Compound; Symmetry; System; Theory; Result
Nb2V2C3; C2/m; -; DFT-r2SCAN; heat of formation -0.7 eV per atom
(110)-oriented Dy3PbB surface; Pm-3m; -; DFT-PBEsol; surface energy per unit area 1.3 J m⁻²
AuAlTe2; I-42d; -; HSE06+D3; calculated electronic band gap 1.4 eV
MgBeSiO4; Pnma; no spin; DFT-r2SCAN; volume per atom 10 Å³/atom